{"compound": "Ga3P2As", "space_group": "P3m1", "system": "-3% biaxial strain in the (0001) plane", "method": "DFT (r2SCAN)", "volume per atom [A^3/atom]": 20.1}